one-shot HSE06 on r2SCAN+rVV10 orbitals and geometries gives an m-ZrO2 (100) slab in vacuum (P21/c, 6 cation layers) (bare 2×1 slab) (remark: this method missed its lab check; the k-mesh can miss a band edge) an ionization energy from the bulk VBM averaged over both surfaces of 8.52 eV.
r2SCAN+rVV10 gives a free-standing (111) film of 2 cation layers cut from polar orthorhombic (Pca21) Hf0.5Zr0.5O2 (polar axis c, Hf and Zr in alternate planes, 1×2 cell, with 1 × (O²⁻ added on the positive face and O²⁻ taken off on the negative face) per 91 Å² cell) (remark: the same calculation in HSE06 missed its lab check; it may have no barrier to the lower form; only metastable; the k-mesh can miss a band edge) an ionization energy (IE) from the bulk VBM at the face with positive polarization charge of 7.36 eV and a bulk-referenced ionization potential of the negatively polarized surface of 6.95 eV.
one-shot HSE06 on r2SCAN+rVV10 orbitals and geometries gives a substrate-free ultrathin HfO2 film (polar orthorhombic Pmn21 parent phase, (110) orientation, 5 cation layers) (indexed with a = 3.4 Å, b = 5.1 Å, c = 3.8 Å, clean slab biaxially strained by -1.5%) (remark: not checked against measurements; the k-mesh can miss a band edge) an ionization energy averaged over both surfaces of 7.79 eV, an EA (average of both surfaces) of 2.39 eV and a calculated band-gap energy (counting any surface states) of 5.40 eV.